Simulation summary

Crystal  Space group  Theory  Result
Sr2Cu3  P-3m1  r2SCAN+rVV10  mean Bader atomic volume of strontium 35.7 Å3; mean Bader atomic volume of copper 20.3 Å3
trigonal CrTi2Te6  P-3m1  r2SCAN+rVV10  mean Bader atomic volume of chromium 11.8 Å3; mean Bader atomic volume of titanium 11.0 Å3; mean Bader atomic volume of tellurium 34.6 Å3
monoclinic ErNbO4  C2/c  r²SCAN  mean Bader atomic volume of erbium 12.0 Å3; mean Bader atomic volume of niobium 9.5 Å3; mean Bader atomic volume of oxygen 12.6 Å3
C24H24BN  I-42m  r2SCAN+rVV10  mean Bader atomic volume of carbon 11.6 Å3; mean Bader atomic volume of hydrogen 6.2 Å3; mean Bader atomic volume of boron 2.3 Å3; mean Bader atomic volume of nitrogen 15.7 Å3
monoclinic Ba5Ag2N2  C2/m  r2SCAN+rVV10  mean Bader atomic volume of barium 36.9 Å3; mean Bader atomic volume of silver 40.6 Å3; mean Bader atomic volume of nitrogen 23.7 Å3
tetragonal Y4RuAg3  P4/mmm  r²SCAN  mean Bader atomic volume of yttrium 16.4 Å3; mean Bader atomic volume of ruthenium 28.2 Å3; mean Bader atomic volume of silver 29.2 Å3
monoclinic La2Mn2Ge2N  C2/m  r²SCAN  mean Bader atomic volume of lanthanum 21.9 Å3; mean Bader atomic volume of manganese 13.7 Å3; mean Bader atomic volume of germanium 25.9 Å3; mean Bader atomic volume of nitrogen 14.2 Å3
ScTiSnC  P-3m1  r²SCAN  mean Bader atomic volume of scandium 10.7 Å3; mean Bader atomic volume of titanium 10.2 Å3; mean Bader atomic volume of tin 29.2 Å3; mean Bader atomic volume of carbon 15.8 Å3
orthorhombic Al10Si2O19  Cmc21  r²SCAN  mean Bader atomic volume of aluminum 3.4 Å3; mean Bader atomic volume of silicon 2.8 Å3; mean Bader atomic volume of oxygen 15.1 Å3
kieserite-type NiSeO4·H2O  -  r2SCAN+U  mean Bader atomic volume of nickel 8.9 Å3; mean Bader atomic volume of hydrogen 1.6 Å3; mean Bader atomic volume of selenium 8.0 Å3; mean Bader atomic volume of oxygen 14.6 Å3
monoclinic Ti2SbSe6  C2/m  r2SCAN+rVV10  mean Bader atomic volume of titanium 9.7 Å3; mean Bader atomic volume of antimony 18.6 Å3; mean Bader atomic volume of selenium 30.1 Å3
SrIrO4  Cmc21  r²SCAN  mean Bader atomic volume of strontium 16.1 Å3; mean Bader atomic volume of iridium 10.8 Å3; mean Bader atomic volume of oxygen 13.1 Å3
rhombohedral MgZnMn2O6  R3  r2SCAN+U  mean Bader atomic volume of magnesium 4.6 Å3; mean Bader atomic volume of zinc 8.9 Å3; mean Bader atomic volume of manganese 6.6 Å3; mean Bader atomic volume of oxygen 11.7 Å3
monoclinic Ga2Te2BrCl  Cm  r2SCAN+rVV10  mean Bader atomic volume of gallium 15.7 Å3; mean Bader atomic volume of tellurium 42.9 Å3; mean Bader atomic volume of bromine 38.2 Å3; mean Bader atomic volume of chlorine 34.3 Å3
hexagonal CaPdO3  P6322  r²SCAN  mean Bader atomic volume of calcium 12.2 Å3; mean Bader atomic volume of palladium 11.2 Å3; mean Bader atomic volume of oxygen 14.8 Å3
tetragonal BaCaSi  P4/nmm  r²SCAN  mean Bader atomic volume of barium 33.5 Å3; mean Bader atomic volume of calcium 16.0 Å3; mean Bader atomic volume of silicon 51.8 Å3